First-principles data

Formula, Space group, System, Functional, Result
rhombohedral LaTi2BiO6 (lanthanum titanium bismuth oxide), R32, "biaxially strained by +1.6% in the (0001) plane, cell otherwise fixed", SevenNet-l3i5 (machine-learned potential), "energy relative to the unstrained cell 7.493 meV/atom; mean in-plane stress, positive in tension 5.841 GPa"
Li16Ta2As8O, R-3, -, GGA-PBEsol, density 3.923 g/cm³; mean distance to the nearest neighbour 2.394 Å; lattice constant a 7.211 Å; lattice constant c 30.69 Å; mean distance from the As site to its 8 nearest neighbours 2.603 Å